diffusion of the substitutional S–Al-vacancy pair along the Σ3 (112)[1-10] STGB of CsCl-type IrAl by r²SCAN (remark: not checked against measurements) -> segregation energy from the same defect in bulk IrAl (negative if bound) -1.13 eV